Computed values

Calculations on a recoiling Si atom in Si (Fd-3m) (bonded to 4 Si, 144-atom cell at 0 K, kicked along [0.03 -1 0.37], 43° from pointing at a bonded neighbour, on a line that passes 1.2 Å from the Si atom 4.3 Å ahead, one trajectory after a recoil of 15.7 eV) with r2SCAN (remark: not checked against measurements) yield a trajectory's peak potential energy above that of the defect-free crystal of 13.64 eV.
With RPBE on r2SCAN geometries, we obtain for a struck Si lattice atom in N4 Si3 (structure: β-Si3N4, coordination: 4 N, cell: 182 atoms, temperature: 0 K, knock-on direction: [-0.9 -0.1 1 -0.09], angle from direction to a bonded neighbor: 56°, impact parameter: 1.3 Å to N 3.0 Å ahead, recoil energy: 81 eV, one trajectory) (remark: not checked against measurements) a trajectory's peak potential energy above that of the defect-free crystal of 53.18 eV.